First-principles data

PET-OMAD-S (machine-learned potential) gives Pd2 Pt1 Sc3 Sn3 (space group P-6, hexagonal) (remark: doubtful: the cell and its end members may not have kept one structure) a formation energy referenced to the P-62m phases of ScPtSn and ScPdSn of -10.07 meV/atom.